{"formula": "(101) surface of α-cristobalite SiO2 with a single-silanol density of 4.9 nm⁻²", "case": "N atom (in H3N2Ni; bonded to H, N and Ni; accepting an H bond from O) of the adsorbed product of the step O-Ni(acac)* + N2H4 → O-Ni(NHNH2)* + Hacac (earlier: Ni(acac)2 binds at O-H and loses acac as Hacac), at a coverage of 0.61/nm²", "xc": "r2SCAN ΔSCF on r2SCAN+rVV10 geometries", "remark": "its lab check passed, but had no case like this; the product may have lower forms", "N 1s binding energy (referenced to the vacuum level of the adsorbate-free surface, calibrated to one measured line) [eV]": 405.82}
{"formula": "gallium nitride", "case": "complex of Li on the Ga site and Si on the Ga site, charge 0, Cs symmetry, local vibrational mode: the 8th highest of 11, mostly of atoms other than the defect's Si and Li, in a phonon gap", "xc": "DFT (r2SCAN)", "remark": "its lab check passed, but had no case like this", "wave number within the harmonic approximation [1/cm]": 402, "harmonic frequency ω with nitrogen-15 substituted for one nitrogen-14 atom at a distance of 2.29 Å from the defect's lithium [1/cm]": 393}